{"formula": "ZnInAlO4", "sg": "R3m, #160", "case": "neutral In on the Al site, periodic cell with 49 atoms", "xc": "DFT (PBE)", "mean radial shift ⟨Δr⟩ of the defect's first neighbours (negative if inward) [angstrom]": 0.210, "greatest distance moved by any host atom [angstrom]": 0.231}
{"formula": "SrAuSi3", "sg": "I4mm, #107", "case": "(100) surface, 8.9-Å-thick slab", "xc": "r2SCAN meta-GGA", "remark": "doubtful", "near-Fermi-level density of states (DOS, window half-width ≈ 0.2 eV) [states/eV per atom]": 0.218}
{"formula": "CdSe", "case": "(110)-oriented slab, thickness t ≈ 8 Å", "xc": "DFT (PBE)", "electron affinity [eV]": 4.92}
{"formula": "TiCrI6", "sg": "R3, #146", "case": "two-dimensional (2D) nanosheet, 3L", "xc": "LDA+U", "magnetic moment [μB per atom]": 0.50}
{"formula": "K4CdAs2", "sg": "R-3m, #166", "case": "substitutional Ba impurity at the K site (10-fold site), 1 in every 16 substituted", "xc": "PET-OMat-S (machine-learned potential)", "ΔE_sub [eV]": -0.85}
{"formula": "rock-salt MgS", "case": "(001) surface, 10.4-Å-thick slab", "xc": "PET-OMAD-S (machine-learned potential)", "E_surf [J/m^2]": 0.44}
{"formula": "PbCdSeTe", "sg": "R3m, #160", "case": "substitutional As impurity at the Te site, ε_biaxial = +3%, strain plane (0001) in the ordered-cell basis, doping level 1/7", "xc": "DFT (PBEsol)", "lattice parameter along the a axis [angstrom]": 4.401, "lattice constant c [angstrom]": 19.86, "average bond length at the dopant site (6 nearest neighbors) [angstrom]": 2.887, "change in average atomic volume [%]": -1.564}
{"formula": "GaAl4As3Sb2", "sg": "R3m, #160", "case": "(11-20) surface, 4.2-Å-thick slab", "xc": "HSE06 hybrid DFT", "valence band maximum below the vacuum level [eV]": 5.84}
{"formula": "PtCuAl4", "sg": "P4/mmm, #123", "case": "(101) surface, 13.4-Å-thick slab", "xc": "r2SCAN meta-GGA", "electron work function [eV]": 4.37}
{"formula": "FePtNi2", "sg": "Pmmm, #47", "xc": "DFT (PBE)", "volume [Å3/atom]": 12.5}
{"formula": "GdScSi2", "sg": "Amm2, #38", "case": "(110) surface, 8.4-Å-thick slab", "xc": "DFT (PBE)", "magnetic moment [μB per atom]": 1.78}
{"formula": "GaAl5AsP5", "sg": "Pmm2, #25", "xc": "GFN1-xTB (tight binding)", "longitudinal wave speed cL in a polycrystal [km s⁻¹]": 6.499, "aggregate shear-wave velocity VS [km s⁻¹]": 3.584, "Debye temperature ΘD from the average sound velocity [K]": 427.3}
{"formula": "ordered CdS0.25Te0.75", "sg": "Pm, #6", "xc": "HSE06@PBE", "theoretical Eg [eV]": 1.11}
{"formula": "InAlN2", "sg": "P3m1", "case": "(11-20) surface, 8.3 Å film", "measured": "Al0.5In0.5N (alloy, wurtzite, P63mc): optical gap 2.56 eV (film, sputtered on sapphire, degenerate n-type 10^20-10^21 cm-3, Burstein-Moss shifted)", "xc": "PBE0@PBE", "theoretical Eg [eV]": 2.79}
{"formula": "PdNi5", "sg": "C2/m", "case": "(100) surface, 6.2 Å film", "xc": "DFT (PBE)", "E_surf [J/m^2]": 2.01}
{"formula": "Ga2AlSb3", "sg": "P3m1", "case": "neutral Al interstitial, 24-atom cell, from the pure elements", "xc": "DFT (PBE)", "remark": "doubtful", "formation energy [eV]": 1.37}
{"formula": "W2Ni", "sg": "I4/mmm", "xc": "DFT (PBE)", "near-Fermi-level density of states (DOS, window half-width ≈ 0.2 eV) [states/eV per atom]": 1.400, "Fermi velocity averaged over the Fermi surface [10⁵ m/s]": 1.999}
{"formula": "SnSi2Ge3", "sg": "Imm2, #44", "case": "(010) surface, H-terminated 18.2 Å slab", "xc": "DFT (PBEsol)", "distance between the slab's top and bottom atomic planes, not counting H [angstrom]": 16.34, "d_min (non-H atoms only) [angstrom]": 2.383}
{"formula": "anatase-type IrO2", "case": "neutral H interstitial, supercell size: 30 atoms, chemical potential limit: O-rich", "xc": "r2SCAN+D3(BJ)-ATM", "remark": "doubtful: it includes the strain energy of another functional's geometry", "formation energy [eV]": -0.30}
{"formula": "Al2AsBi", "sg": "R3m, #160", "case": "(11-20) surface, 4.3-Å-thick slab", "xc": "DFT (PBEsol)", "electron affinity [eV]": 3.40}
{"formula": "W4Te3S5", "case": "sheet", "xc": "PET-OMAD-S (machine-learned potential)", "ΔEf [eV per atom]": -0.50}
{"formula": "TiW4", "sg": "C2/m, #12", "case": "(100) surface, 6.4-Å-thick slab", "xc": "PET-OMat-S (machine-learned potential)", "E_surf [J/m^2]": 3.36}
{"formula": "Sc2InN3", "sg": "C2/m", "case": "(100) surface, 14.2 Å film", "xc": "PET-MAD-S 1.6 (machine-learned potential)", "E_surf [J/m^2]": 2.47}
{"formula": "SrPbRu2O6", "sg": "I-42m", "xc": "RPBE", "near-Fermi-level density of states (DOS, window half-width ≈ 0.4 eV) [states/eV per atom]": 0.573, "spin polarisation in the vicinity of the Fermi level [%]": -22.65, "largest atomic spin magnetic moment [μ_B]": 1.003}